Simulation summary

ZnSe in I4/mmm / rev-vdW-DF2 / D(E) averaged from about 0.2 eV below to about 0.2 eV above EF 0.190 states/eV per atom / mean Fermi velocity ⟨vF⟩ 4.003 10⁵ m/s
GeSi₂O₆ in C222, -1.6% isotropic strain within the (001) plane / DFT-r2SCAN / a-axis length 5.037 Å / cell parameter along the b axis 8.881 Å / c-axis lattice parameter 5.768 Å / density 2.893 g/cc / ⟨dNN⟩ 1.619 Å / shortest Si nearest-neighbour distance 1.602 Å
Hg₂CaGe in Fm-3m / HSEsol / volume per atom 22.4 Å³/atom
Mg₆Te₅Se in C2/m, +2.4% [001]/[010] shear strain / DFT-HSE06 / ⟨dNN⟩ 2.848 Å / shortest Te nearest-neighbour distance 2.893 Å / distance from Te to its farthest first-shell neighbor 3.068 Å